First-principles data

Formula; Symmetry; Method; Remark; Result
Tl₂ZrTa₂WO₁₁; P1̄; G0W0 with the Bethe-Salpeter equation (from r2SCAN); -; "lowest direct exciton energy (G0W0+BSE) 2.97 eV; calculated exciton binding energy included in the optical gap 0.27 eV"
Sn₂₃O₄₄; P2/m; G0W0 with the Wannier-Mott model (from r2SCAN); with the binding by the Wannier-Mott model; lowest direct exciton energy (G0W0+BSE) 3.06 eV
RhTa13O34; P-1; G0W0 with the Bethe-Salpeter equation (from r2SCAN); -; "lowest direct exciton energy (G0W0+BSE) 1.87 eV; binding energy Eb of the lowest singlet exciton (G₀W₀ bands) 1.38 eV"
cristobalite-like GeSe₂; I4̄2d; G0W0 with the Wannier-Mott model (from r2SCAN); with the binding by the Wannier-Mott model; lowest direct exciton energy (G0W0+BSE) 2.96 eV